| Compound | Case | Theory | Remark | Result |
|---|---|---|---|---|
| Sn_n cluster (n = 3) adsorbed on a 1T-phase PtSe2 monolayer | putative global minimum, unreacted with the surface | rev-vdW-DF2 | the same calculation in r2SCAN+rVV10 missed its lab check; the program warned about an electronic state | Eb/n relative to isolated gas-phase atoms (positive = bound) 2.51 eV |
| 2-atom Sb cluster on clean Ge(100), p(2×2) asymmetric-dimer reconstruction | putative global minimum, unreacted with the surface | HSE06+D3(BJ)//r²SCAN+rVV10 | the same calculation in r2SCAN+rVV10 missed its lab check | Eb/n relative to isolated gas-phase atoms (positive = bound) 3.33 eV |
| Nb_4 cluster on α-cristobalite SiO2(101) functionalized with F at 4.9 per nm² | putative global minimum, unreacted with the surface | rev-vdW-DF2 | the same calculation in r2SCAN+rVV10 missed its lab check; rests on an intact structure that is metastable against reacting with the surface; the program warned about an electronic state | Eb/n relative to isolated gas-phase atoms (positive = bound) 4.24 eV |
| Mn_4/ML-MoTe2 (ML = monolayer) | putative global minimum, unreacted with the surface | HSE06+D3(BJ)//r²SCAN+rVV10 | the same calculation in r2SCAN+rVV10 missed its lab check; rests on an intact structure that is metastable against reacting with the surface | Eb/n relative to isolated gas-phase atoms (positive = bound) 1.47 eV; splitting energy into 2-atom + 2-atom adsorbed clusters 0.73 eV |
| Sn_n cluster (n = 2) adsorbed on a 1T-phase SnS2 monolayer | putative global minimum, unreacted with the surface | rev-vdW-DF2 | the same calculation in r2SCAN+rVV10 missed its lab check; the program warned about an electronic state | Eb/n relative to isolated gas-phase atoms (positive = bound) 2.76 eV |
| 2-atom Pt cluster on clean Si(100), p(2×2) asymmetric-dimer reconstruction | most stable structure found, including reactions with the surface | rev-vdW-DF2 | the same calculation in r2SCAN+rVV10 missed its lab check; an atom lies within the surface; it reacts with the surface, and a lower structure may well be missing; the program warned about an electronic state | Eb/n relative to isolated gas-phase atoms (positive = bound) 6.20 eV |